DFT results

| crystal | system | theory | remark | result |
|---|---|---|---|---|
| O vacancy with added 2 H near the interface of SiO2 on Si(001) (model 2) | 1.4 Å deep in a-SiO2, measured from interface 1 | r²SCAN | one site in one model; a metastable level in HSE06; the passivant doesn't stay bonded at the defect; the same calculation in HSE06 missed its lab check | transition level above valence band of Si (+2/+1) 0.27 eV |
| B replacing one Si atom near the interface of the Si4O5N2/Si(001) stack after H addition | 3.5 Å deep in Si, measured from interface 1 | TASK | one site in one model; one charge is only metastable; the same calculation in HSE06 missed its lab check | transition level above valence band of Si (0/-1) 1.21 eV |
| a Si vacancy with added 4 H near the interface of Si3N4 on Si(001) | 1.2 Å into the Si from interface 1 | r²SCAN | one site in one model; one charge is only metastable; the same calculation in HSE06 missed its lab check | transition level above valence band of Si (+1/0) -0.53 eV |
| interstitial H near the HfO2/Si(001) interface | 0.7 Å into the amorphous HfO2 from interface 1, the upper (001) face of Si against HfO2, bonded to 1 O at charge +1, bonded to 1 Hf + 1 Si at charge -1 | HSE | one site in one model; a metastable level; its rebonding leaves an atom further out short of a bond; this method missed its lab check | transition level above valence band of Si (0/-1) 0.05 eV; transition level below conduction band of Si (0/-1) 1.08 eV; transition level above valence band of amorphous HfO2 (0/-1) 2.24 eV; transition level below conduction band of amorphous HfO2 (0/-1) 3.31 eV |